Computed values

Q: What does r²SCAN give for a Zn atom (bonded to 4 O at 1.89 to 2.14 Å) in amorphous InGaZnO4 of low density (5.24 g/cm³) (defect-free, quenched sample 6) (remark: such values missed their lab check; a learned potential made the glass)?
A: The C_Q (e²qQ/h) of ⁶⁷Zn is 26.3 MHz and the electric-field-gradient (EFG) asymmetry η is 0.78.

Task: estimate the LAK on r2SCAN geometries result for an O atom (bonded to 1 In and 2 Ga; to 1 In and 3 Ga without the defect; 3.64 Å from the defect) at interstitial H (charge -1; as a hydroxyl; nearest metals In at 2.4 Å, In at 2.5 Å, In at 2.6 Å, Ga at 2.8 Å and In at 3.1 Å) in a-In-Ga-O (cation ratio In:Ga = 2:1) (remark: such values missed their lab check; a learned potential made the glass; the structure isn't a minimum in HSE06; it may ionize in a larger cell; metals trap two of the electrons, and in HSE06 such forms are almost never as stable as charge +1).
Answer: ¹⁷O NMR quadrupolar coupling parameter C_Q -2.80 MHz

Q: What does optB86b-vdW on r2SCAN geometries give for interstitial tungsten in MoN in Pnma, No. 62 (remark: not checked against measurements; the perfect host can distort, which makes this less sure; it pushes an atom of Mo off its site)?
A: The solution energy of W relative to bulk W is 8.61 eV.

Task: estimate the RPBE result for W at the Σ9 symmetric tilt grain boundary with [1-10] tilt axis and (221) habit plane in fcc Cu (one solute atom per 0.77 nm²) (remark: only its sign in r2SCAN was checked against measurements).
Answer: Rice-Wang change in cleavage work per impurity atom (negative when embrittling), impurity at its minimum-energy site on either cleaved surface -0.02 eV

Task: estimate the RPBE on r2SCAN geometries result for the recoil ejection of SiF from the surface of slab of Si(100)-(2×1) with each dimer atom capped by one H and 3.4 caps per nm² subsequently exchanged for F (kick along the outward normal to the group SiF as a whole, which has 3 Si-Si bonds to the surface and whose Si lies 1.51 Å below the highest atom, 1.18 nm² cell at 0 K) (remark: the same calculation in r2SCAN missed its lab check on differences between elements' cohesive energies).
Answer: energy to remove a neutral SiF fragment to infinity without any relaxation 5.68 eV

Q: What does r2SCAN-D4//ωB97X-D3(BJ) give for dissociative electron attachment to gas-phase RuCl2(CO)4 producing RuCl2(CO)3⁻ and CO (remark: not checked against measurements)?
A: The thermodynamic energy threshold E_thr at 0 K is -1.71 eV.

Task: estimate the r2SCAN-D4/SMD//B3LYP-D4 result for the oxidation of the Si–H bond in the silicon cluster model SiH2(SiH3)–H by HO2⁻ in aqueous solution (3 further explicit waters, etchant at 1 mol/L, multistep oxidation) (remark: this method missed its lab check).
Answer: Gibbs free energy of the reactant complex relative to the separated reactants at 25 °C 25.4 kJ mol⁻¹, activation free energy from the separated reactants to the first transition state (Si–O bond formation) at 25 °C 29.5 kJ mol⁻¹, ΔG of the adduct intermediate with respect to the separate reactants at 25 °C 20.2 kJ mol⁻¹, free energy of the second transition state (H–O bond forming, Si–H and O–O bonds breaking, hydrogen transfer) with respect to the isolated reactants at 25 °C 38.5 kJ mol⁻¹ and Gibbs free energy of the product complex relative to the separated reactants at 25 °C -415.3 kJ mol⁻¹

Q: What does r2SCAN + Boltzmann transport with electron-phonon scattering give for Sn2Ir in Fm-3m, No. 225 (remark: this method missed its lab check)?
A: The ρ_ph(295 K) is 14.8 uOhm cm and the phonon-limited electron mean free path at 295 K, calculated as ρλ divided by the phonon-limited resistivity is 8.10 nm.